When H$_{3}$O⁺-mediated hydrolytic cleavage of the Si–Si bond in the silicon model cluster Si(SiH$_{3}$)$_{2}$F-SiH$_{3}$ in aqueous acid (3 additional explicit waters, etchant concentration 1 mol/L, direct mechanism with no adduct formation, alternative to the lowest-energy path located) is calculated with LC-ωPBE-D3(BJ)/SMD//B3LYP-D4 (remark: this method missed its lab check; probably too high, as the hydronium must stay beside the bond), the maximum Gibbs energy rise from the reactants or any minimum to a later transition state at 25 °C is 178.4 kJ mol⁻¹. We ran ωB97M-V/SMD//B3LYP-D4 on aqueous Si–Si bond cleavage in Si(SiH$_{3}$)$_{3}$-SiH$_{3}$ (a cluster model of silicon) by H2O with the assistance of H$_{3}$PO$_{4}$ (3 additional explicit waters, etchant concentration 1 mol/L, direct mechanism with no adduct formation, alternative to the lowest-energy path located) (remark: this method missed its lab check) and found that its maximum Gibbs energy rise from the reactants or any minimum to a later transition state at 25 °C is 181.6 kJ mol⁻¹. When wet-chemical scission of the organosilicate low-k model compound Si(OSiH$_{3}$)(CH$_{3}$)$_{2}$–OSiH$_{3}$ at its Si–O bond by OH⁻ plus N(CH$_{3}$)$_{4}$⁺ in aqueous medium (1 M pre-complexed etchant, +3 explicit H2O, associative route) is calculated with ωB97M-V/C-PCM//B3LYP-D4 (remark: this method missed its lab check), the maximum Gibbs energy rise from the reactants or any minimum to a later transition state at 25 °C is 53.2 kJ mol⁻¹ and the log10 of the pseudo-first-order Eyring rate constant per bond in s⁻¹ at 25 °C and 1 mol/L preassociated etchant is 3.5. We ran DLPNO-CCSD(T)/CBS//B3LYP-D4 plus ωB97M-V/SMD solvation on Si-N bond breaking by acid hydrolysis (H$_{3}$O⁺, aqueous) in the SiF$_{3}$-N(CH$_{3}$)$_{2}$ cluster model of SiCN (3 additional explicit water molecules, 1 M etchant, associative pathway, not the lowest path found) (remark: this method missed its lab check; ωB97M-V's Si-N barriers are far below those from measured etch rates) and found that its maximum Gibbs energy rise from the reactants or any minimum to a later transition state at 25 °C is 58.8 kJ mol⁻¹. When the wet chemical oxidation of the Ge-Si bond in SiGe (cluster model GeH(SiH$_{3}$)(OH)-SiH$_{3}$) by ClO⁻ in water (reactants plus 3 explicit H2O, etchant conc. 1 M, multistep oxidative route) is calculated with ωB97M-V/C-PCM//B3LYP-D4 (remark: this method missed its lab check; only the oxidant's O transfer was searched, and its Cl transfer may be much faster; ωB97M-V's barriers for Ge and SiGe are far above those from measured etch rates), the maximum Gibbs energy rise from the reactants or any minimum to a later transition state at 25 °C is 36.9 kJ mol⁻¹ and the log10 of the pseudo-first-order Eyring rate constant per bond in s⁻¹ at 25 °C and 1 mol/L etchant is 6.3. We ran PBE0-D3(BJ)/SMD//B3LYP-D4 on the aqueous cleavage of the Si-O bond of Si(CH=CH2)(CH3)2-OSiH3 (a cluster model of a silylated oxide or low-k film) by water (direct mechanism in pure water, no adduct, 3 extra explicit H2O) (remark: this method missed its lab check) and found that its maximum Gibbs energy rise from the reactants or any minimum to a later transition state at 25 °C is 134.8 kJ mol⁻¹ and its log₁₀(k$_{TST}$/s⁻¹) per bond (pure H₂O, 25 °C) is -10.8. We ran r2SCAN-D4/SMD//B3LYP-D4 on the wet chemical oxidation of the Si-Ge bond in SiGe (cluster model Si(OH)$_{3}$-Ge(GeH$_{3}$)$_{3}$) by HO$_{2}$⁻ in water (reactants plus 3 explicit H2O, etchant conc. 1 M, multistep oxidative route) (remark: this method missed its lab check; a structure keeps a stray imaginary mode; ωB97M-V's barriers for Ge and SiGe are far above those from measured etch rates) and found that its maximum Gibbs energy rise from the reactants or any minimum to a later transition state at 25 °C is 36.5 kJ mol⁻¹ and its log10 of the pseudo-first-order Eyring rate constant per bond in s⁻¹ at 25 °C and 1 mol/L etchant is 6.4. When the aqueous cleavage of the Ge-O bond of Ge(OH)3-OSiH3 (a cluster model of SiGe's oxide) by oxalic acid (3 additional explicit water molecules, 1 M etchant, associative pathway, not the lowest path found) is calculated with ωB97M-V/SMD//B3LYP-D4 (remark: this method missed its lab check), the maximum Gibbs energy rise from the reactants or any minimum to a later transition state at 25 °C is 50.3 kJ mol⁻¹. When aqueous Si–N bond breaking in Si(NHSiH$_{3}$)$_{2}$(NH$_{2}$)–NH$_{2}$ (model cluster for silicon nitride) by the HO$_{2}$⁻ ion without breaking its O–O bond (3 added explicit waters, c(etchant) = 1 mol/L, along the associative path) is calculated with ωB97M-V/SMD//B3LYP-D4 (remark: this method missed its lab check; ωB97M-V's Si-N barriers are far below those from measured etch rates), the maximum Gibbs energy rise from the reactants or any minimum to a later transition state at 25 °C is 37.1 kJ mol⁻¹, the log10 of the pseudo-first-order Eyring rate constant per bond in s⁻¹ at 25 °C and 1 mol/L etchant is 6.3 and the decimal logarithm of the second-order Eyring rate coefficient per bond in dm³ mol⁻¹ s⁻¹ at 25 °C and infinite dilution is 6.3. When B–O bond scission by H$_{3}$PO$_{4}$(aq) in the B(OH)$_{2}$-OSi(OH)$_{3}$ cluster model of borosilicate glass (4 added explicit waters, c(etchant) = 1 mol/L, along the associative path) is calculated with ωB97M-V/SMD//B3LYP-D4 (remark: this method missed its lab check), the maximum Gibbs energy rise from the reactants or any minimum to a later transition state at 25 °C is 51.5 kJ mol⁻¹, the log10 of the pseudo-first-order Eyring rate constant per bond in s⁻¹ at 25 °C and 1 mol/L etchant is 3.8 and the decimal logarithm of the second-order Eyring rate coefficient per bond in dm³ mol⁻¹ s⁻¹ at 25 °C and infinite dilution is 3.8. When Ge-Si bond breaking by NH$_{2}$O⁻(aq) in SiGe modeled as a Ge(SiH$_{3}$)$_{3}$-SiH$_{3}$ cluster (3 additional explicit waters, etchant concentration 1 mol/L, direct mechanism with no adduct formation, alternative to the lowest-energy path located) is calculated with LC-ωPBE-D3(BJ)/SMD//B3LYP-D4 (remark: this method missed its lab check; ωB97M-V's barriers for Ge and SiGe are far above those from measured etch rates), the maximum Gibbs energy rise from the reactants or any minimum to a later transition state at 25 °C is 157.8 kJ mol⁻¹. We ran r2SCAN-D4/SMD//B3LYP-D4 on the aqueous cleavage of the Si-O bond of Si(OH)F2-OH by F⁻ with NH4⁺ (1 M pre-complexed etchant, +3 explicit H2O, associative route) (remark: this method missed its lab check) and found that its maximum Gibbs energy rise from the reactants or any minimum to a later transition state at 25 °C is 45.6 kJ mol⁻¹ and its log10 of the pseudo-first-order Eyring rate constant per bond in s⁻¹ at 25 °C and 1 mol/L preassociated etchant is 4.8. When cleavage of B-O in BF$_{2}$-OSi(OH)$_{3}$ (cluster model for borosilicate glass) by OH⁻/N(CH$_{3}$)$_{4}$⁺ in aqueous media (3 more waters included explicitly, 1 mol dm⁻³ etchant with its components already associated, proceeds associatively, not by the lowest path found) is calculated with ωB97M-V/C-PCM//B3LYP-D4 (remark: this method missed its lab check; rough, as a constrained structure stands in for a saddle), the maximum Gibbs energy rise from the reactants or any minimum to a later transition state at 25 °C is 103.0 kJ mol⁻¹. When the aqueous cleavage of the Zn-O bond of Zn(OH)(H2O)2-OGa(OH)2(H2O) (a cluster model of an oxide of In, Ga, Zn or Sn, such as IGZO or ITO) by HF with H3O⁺ (3 additional H2O treated explicitly, pre-associated etchant at 1 mol dm⁻³, initial addition of the new group to the metal as an alternative to the lowest route found) is calculated with LC-ωPBE-D3(BJ)/SMD//B3LYP-D4 (remark: this method missed its lab check; the metal has fewer neighbors than in many solids, so may react far more easily than its film; the metal may hold too few waters; ωB97M-V's barriers on metals are below measured ones; forms with a further bridge, which can be much lower, were left out), the maximum Gibbs energy rise from the reactants or any minimum to a later transition state at 25 °C is 32.4 kJ mol⁻¹. We ran PBE0-D3(BJ)/SMD//B3LYP-D4 on Ga-N bond breaking by HF$_{2}$⁻(aq) in GaN modeled as a Ga(NH$_{2}$)$_{2}$(NH$_{3}$)-NHGa(NH$_{2}$)$_{2}$(NH$_{3}$) cluster (explicit solvation by 3 further H2O, 1 mol dm⁻³ etchant, mechanism in which the metal first coordinates the new ligand) (remark: this method missed its lab check; the metal has fewer neighbors than in many solids, so may react far more easily than its film; the metal may hold too few waters; ωB97M-V's barriers on metals are below measured ones; forms with a further bridge, which can be much lower, were left out) and found that its maximum Gibbs energy rise from the reactants or any minimum to a later transition state at 25 °C is 52.4 kJ mol⁻¹ and its log10 of the pseudo-first-order Eyring rate constant per bond in s⁻¹ at 25 °C and 1 mol/L etchant is 3.6. When the aqueous cleavage of the In-As bond of In(OH)2(H2O)-AsH2 (a cluster model of InAs) by HF (2 further explicit waters, etchant at 1 mol/L, a path on which the metal first binds the new group) is calculated with ωB97M-V/SMD//B3LYP-D4 (remark: this method missed its lab check; the metal has fewer neighbors than in many solids, so may react far more easily than its film; the metal may hold too few waters; ωB97M-V's barriers on metals are below measured ones), the maximum Gibbs energy rise from the reactants or any minimum to a later transition state at 25 °C is 102.6 kJ mol⁻¹ and the log10 of the pseudo-first-order Eyring rate constant per bond in s⁻¹ at 25 °C and 1 mol/L etchant is -5.2. When wet-chemical scission of the zirconium silicate model compound Zr(OH)$_{3}$–OSi(OH)$_{3}$ at its Zr–O linkage by HF combined with H$_{3}$O⁺ in aqueous medium (3 extra explicit H2O, [preassociated etchant] = 1 M, via initial coordination of the entering group to the metal) is calculated with ωB97M-V/C-PCM//B3LYP-D4 (remark: this method missed its lab check; the metal has fewer neighbors than in many solids, so may react far more easily than its film; the metal may hold too few waters; ωB97M-V's barriers on metals are below measured ones; forms with a further bridge, which can be much lower, were left out), the maximum Gibbs energy rise from the reactants or any minimum to a later transition state at 25 °C is 64.5 kJ mol⁻¹ and the log10 of the pseudo-first-order Eyring rate constant per bond in s⁻¹ at 25 °C and 1 mol/L preassociated etchant is 1.5. When In-P bond breaking by OH⁻(aq) in InP modeled as an In(OH)$_{2}$(H$_{2}$O)-PH$_{2}$ cluster (4 further explicit H2O molecules, [etchant] 1 M, other than the lowest path found, hydrolysis pathway) is calculated with ωB97M-V/C-PCM//B3LYP-D4 (remark: this method missed its lab check; the metal has fewer neighbors than in many solids, so may react far more easily than its film; the metal may hold too few waters; ωB97M-V's barriers on metals are below measured ones), the maximum Gibbs energy rise from the reactants or any minimum to a later transition state at 25 °C is 130.4 kJ mol⁻¹. We ran ωB97M-V/SMD//B3LYP-D4 on Si–Si bond scission by OH⁻ in water for the silicon model cluster Si(OH)$_{3}$–SiH$_{2}$SiH$_{3}$ (3 added explicit waters, c(etchant) = 1 mol/L, along the associative path) (remark: this method missed its lab check) and found that its maximum Gibbs energy rise from the reactants or any minimum to a later transition state at 25 °C is 46.6 kJ mol⁻¹, its log10 of the pseudo-first-order Eyring rate constant per bond in s⁻¹ at 25 °C and 1 mol/L etchant is 4.6 and its decimal logarithm of the second-order Eyring rate coefficient per bond in dm³ mol⁻¹ s⁻¹ at 25 °C and infinite dilution is 7.5. We ran LC-ωPBE-D3(BJ)/SMD//B3LYP-D4 on the attack of aqueous F⁻, accompanied by NH$_{4}$⁺, on SiGe (modeled by the GeH$_{3}$-SiH$_{3}$ cluster) with rupture of the Ge–Si bond (direct reaction with 1 molar preassociated etchant, no adduct formed, 3 added explicit waters, not the lowest path identified) (remark: this method missed its lab check; rough, as a constrained structure stands in for a saddle; ωB97M-V's barriers for Ge and SiGe are far above those from measured etch rates) and found that its maximum Gibbs energy rise from the reactants or any minimum to a later transition state at 25 °C is 182.9 kJ mol⁻¹. When the aqueous cleavage of the Si-O bond of Si(OSiH3)2(SiH3)-OSiH3 (a cluster model of silicon's native oxide) by H3PO4 (3 added explicit waters, c(etchant) = 1 mol/L, along the associative path) is calculated with LC-ωPBE-D3(BJ)/SMD//B3LYP-D4 (remark: this method missed its lab check), the maximum Gibbs energy rise from the reactants or any minimum to a later transition state at 25 °C is 73.7 kJ mol⁻¹ and the log10 of the pseudo-first-order Eyring rate constant per bond in s⁻¹ at 25 °C and 1 mol/L etchant is -0.1. When the aqueous cleavage of the Sc-O bond of Sc(OH)2(H2O)-OSi(OH)3 (a cluster model of a silicate of Sc) by H3PO4 (3 further explicit waters, etchant at 1 mol/L, an alternative to the lowest path found, a path on which the metal first binds the new group) is calculated with ωB97M-V/SMD//B3LYP-D4 (remark: this method missed its lab check; the metal has fewer neighbors than in many solids, so may react far more easily than its film; the metal may hold too few waters; ωB97M-V's barriers on metals are below measured ones; forms with a further bridge, which can be much lower, were left out), the maximum Gibbs energy rise from the reactants or any minimum to a later transition state at 25 °C is 64.0 kJ mol⁻¹. We ran PBE0-D3(BJ)/SMD//B3LYP-D4 on the aqueous cleavage of the Si-H bond of Si-H at a corner of a ten-atom cage cut from silicon and capped with H, as on a (111) face (a cluster model of silicon) by water (helped by NH3) (3 added explicit waters, c(etchant) = 1 mol/L, along the associative path) (remark: this method missed its lab check) and found that its maximum Gibbs energy rise from the reactants or any minimum to a later transition state at 25 °C is 106.4 kJ mol⁻¹ and its log10 of the pseudo-first-order Eyring rate constant per bond in s⁻¹ at 25 °C and 1 mol/L etchant is -5.8. We ran ωB97M-V/C-PCM//B3LYP-D4 on Ge-Si bond breaking by HF$_{2}$⁻(aq) in SiGe modeled as a GeH$_{2}$(SiH$_{3}$)-SiH$_{3}$ cluster (microsolvated by 4 additional H2O, c(etchant) = 1 mol/L, direct path without an adduct) (remark: this method missed its lab check; ωB97M-V's barriers for Ge and SiGe are far above those from measured etch rates) and found that its maximum Gibbs energy rise from the reactants or any minimum to a later transition state at 25 °C is 157.9 kJ mol⁻¹ and its log10 of the pseudo-first-order Eyring rate constant per bond in s⁻¹ at 25 °C and 1 mol/L etchant is -14.9.